RuBaO3 (space group Cmcm) by r²SCAN => E_form -1.91 eV/atom
CaPbV2O8 (space group C2) by r²SCAN => E_form -2.30 eV/atom